DFT results

hafnium(III) nitride [P6₃/mmc] by r²SCAN (remark: doubtful) => mean Fermi velocity 5.087 10⁵ m/s
(100)-oriented nickel diantimonide surface [Pnnm], film thickness 5.2 Å by GGA-PBE => calculated band gap 0.00 eV